Calculated properties

* Bi<sub>2</sub>SbS<sub>4</sub>Br (space group C2/m, monoclinic): r2SCAN+rVV10 S 3p electron count per atom (filled states) 4.6, centre of gravity of the occupied S 3p states with respect to the top of the valence band -3.10 eV, Br 4p electron count per atom (filled states) 5.5, centre of gravity of the occupied Br 4p states with respect to the top of the valence band -2.47 eV
* Pd2AuSb (space group Fm-3m): r2SCAN average Bader volume of Pd 16.2 Å³, average Bader volume of Au 18.4 Å³, average Bader volume of Sb 18.4 Å³
* AgGa(SeO<sub>4</sub>)<sub>2</sub> (space group P-3, trigonal): r2SCAN electron effective mass in the ab plane 0.44 m_e, electron effective mass along c 0.45 m_e
* LaCoBN (space group P4/nmm, tetragonal): r2SCAN magnitude of e²qQ/h at the Co site 45.7 MHz, highest pure quadrupole resonance frequency of cobalt 9.80 MHz, boron electric field gradient (V<sub>zz</sub>) -1.12 ×10²¹ V/m², B quadrupolar asymmetry parameter η<sub>Q</sub> 0.00, magnitude of e²qQ/h at the B site 1.10 MHz, highest pure quadrupole resonance frequency of boron 0.550 MHz
* BaMg<sub>2</sub>OsH<sub>8</sub> (space group P4<sub>2</sub>/mmc, tetragonal): HSE06 calculated direct band gap 3.49 eV, calculated band gap with SOC 3.23 eV, calculated minimum direct band gap with spin-orbit coupling 3.27 eV
* Hf<sub>2</sub>ZrNi<sub>2</sub>AuZn<sub>3</sub> (space group Amm2, orthorhombic): r2SCAN magnitude of e²qQ/h at the Zr site 12.3 MHz, highest pure quadrupole resonance frequency of zirconium 3.65 MHz, nickel electric field gradient (V<sub>zz</sub>) 6.73 ×10²¹ V/m², Ni quadrupolar asymmetry parameter η<sub>Q</sub> 0.04, magnitude of e²qQ/h at the Ni site 26.4 MHz, highest pure quadrupole resonance frequency of nickel 13.2 MHz
* H<sub>2</sub>SO<sub>5</sub> (space group Pbca, orthorhombic): r2SCAN+rVV10 density-of-states mass of conduction electrons 7.3 m_e, N<sub>c</sub> at room temperature 5e+20 cm^-3, energy separation to the next conduction band 0.00 eV, m<sub>h</sub>* 5.5 m_e, hole DOS effective mass 5.1 m_e, effective density of states in the valence band at room temperature 2.9e+20 cm^-3
* AgGaSnTe<sub>4</sub> (space group I-4, tetragonal): r2SCAN+rVV10 shifted to the HSE06 gap calculated energy difference ΔE (absorption onset minus band gap) 0.30 eV, direct absorption onset at α = 10 μm⁻¹ 1.96 eV, coefficient of direct absorption for 589 nm light 30 per μm, limiting efficiency of a 0.5-micrometre-thick solar cell based on the direct absorption spectrum 23.5 %